{"formula": "InGaZnO4 quenched into the amorphous state at 3 K ps⁻¹", "case": "In atom (neighbours O at 2.09, 2.19, 2.20 and 2.34 Å; H at 2.02 Å; nearest metal Ga at 3.07 Å; 2.02 Å from the defect) with the most spin in its sphere at an O vacancy with one H 4.1 Å away (charge 0; as H on metal; the missing O was bonded to 1 In, 1 Ga and 1 Zn; the metals nearest to the vacant site are In at 2.2 Å, Zn at 2.3 Å, In at 2.5 Å, Zn at 2.5 Å and Zn at 3.2 Å)", "xc": "LAK on r²SCAN geometries", "remark": "a learned potential made the glass; the structure isn't a minimum in HSE06; it may ionize in a larger cell; this form is never the stable one in HSE06", "net s spin on the atom (in its PAW sphere) [electrons]": 0.076, "net p spin on the atom (in its PAW sphere) [electrons]": 0.052, "net d spin on the atom (in its PAW sphere) [electrons]": 0.004}